Task: estimate the r2SCAN result for K3CaHP2O8 (space group No. 12).
Answer: net magnetization 0.00 μB/atom

Q: What does r2SCAN give for Na5TlGa4 (space group No. 88)?
A: The crystallographic density Dx is 4.73 g cm⁻³, the energy above the lowest-energy combination of other phases is 72 meV per atom, the cohesive energy is 1.99 eV/atom and the DOS at the Fermi level is 0.13 per eV per atom.

Q: What does r2SCAN give for La2ZnTiO6 (space group I4/m)?
A: The formation energy is -3.25 eV/atom.

Q: What does HSE06 give for NaLi8NSe3 (space group No. 221)?
A: The calculated minimum vertical gap between the valence and conduction bands is 3.18 eV.

Task: estimate the r2SCAN result for Nb3F14 (space group No. 12).
Answer: maximum local magnetic moment 0.40 μ_B, magnetization 0.00 T and E(lowest non-FM order) − E(FM) -11 meV per magnetic atom

Task: estimate the r2SCAN result for YPd2 (space group No. 227).
Answer: shear modulus G 44.3 GPa and Young's modulus of elasticity 119 GPa

Q: What does r2SCAN+rVV10 give for Ni3HgN (space group No. 221)?
A: The net magnetization is 0.00 μB/atom.

Task: estimate the r2SCAN result for PTeO3F3 (space group No. 14).
Answer: formation energy -2.15 eV/atom

Q: What does r2SCAN+rVV10 give for ReNClF4 (space group No. 2)?
A: The crystallographic density Dx is 4.73 g cm⁻³ and the cohesive energy is 4.23 eV/atom.

Q: What does HSE06 give for Zr2FeNiSb2 (space group No. 122)?
A: The calculated minimum vertical gap between the valence and conduction bands is 1.55 eV.

Task: estimate the r2SCAN+D4 result for SCl4 (space group P-1).
Answer: formation energy -0.28 eV/atom

Task: estimate the HSE06 result for aluminium tantalate (space group No. 12).
Answer: calculated band-gap energy 5.78 eV

Task: estimate the r2SCAN result for LiMn2Rh5Sb2 (space group R3m).
Answer: maximum local magnetic moment 3.99 μ_B, magnetization 0.80 T, unsigned degree of spin polarisation at EF 60 % and E(lowest non-FM order) − E(FM) 26 meV per magnetic atom

Task: estimate the vdW-DF-cx result for Bi2OSe2 (space group P4/nmm).
Answer: atomic volume 23.8 Å³ per atom

In experiments on CsCl (Fm-3m), the density is 3.23 g/cm³ (halite type, high-temperature phase). In experiments on CsCl (Pm-3m), the cohesive energy is 153.1 kcal/mol.
Q: What does PBE give for rock-salt CsCl (space group Fm-3m)?
A: The crystallographic density Dx is 3.15 g cm⁻³, the energy above the lowest-energy combination of other phases is -1269 meV per atom and the cohesive energy is 3.08 eV/atom.

Q: What does r2SCAN give for Li2PdGeO4 (space group No. 129) (no spin)?
A: The crystallographic density Dx is 4.33 g cm⁻³ and the cohesive energy is 4.42 eV/atom.